Task: estimate the GGA-PBEsol result for Y4GeSe3 (I4/mmm).
Answer: mass density 5.89 g/cm3, decomposition energy (negative if stable) -5 meV atom⁻¹ and N(EF) 0.33 per eV per atom

Task: estimate the HSE result for monoclinic CdAg2GeSeS3 (Cm, no. 8).
Answer: formation energy per atom -0.4 eV per atom

Q: What does r²SCAN give for an orthorhombic Nd3SbO7(101) slab (Cmcm, no. 63)?
A: The surface energy is 1.1 J/m².

Task: estimate the r²SCAN+rVV10 result for tetragonal ZnCa2AsN (P4/mmm, no. 123).
Answer: net magnetic moment μ 0.0 μ_B/atom